Calculated properties

complex of 3-fold coordinated F with an adjacent Al atom in the polar HfO2 polymorph at a chemical potential offset Δμ(O) = −2.8 eV | VASP (PBEsol, Makov-Payne) | optical trap depth of the first electron 0.755 eV | binding energy 0.512 eV